Simulation summary

Mo₂Si(312) [I4/mcm, No. 140] / r²SCAN / work function: 4.47 eV
Au₄LaGe₂(021) [Cmmm, No. 65] / r²SCAN / work function: 4.33 eV
VNi27Si26 [Pm-3m], (110) surface / r²SCAN / work function: 4.75 eV
Nb₂ZrC₂(011̄5) [R3̄m, No. 166] / r²SCAN / work function: 4.02 eV